Simulation summary

PdRhLaP2, (100) slab, ca. 8 Å thick, in the ordered crystal's own setting by WC -> vacuum work function 4.0 eV
NiRu4Zr5 (#123), (110) face, 6.8 Å thin film by HSE12s -> vacuum work function 4.2 eV